When the (110) surface of MgCdO2 [P4/mmm] (4.6 Å film) is calculated with PW91, the VBM depth below vacuum is 4.36 eV.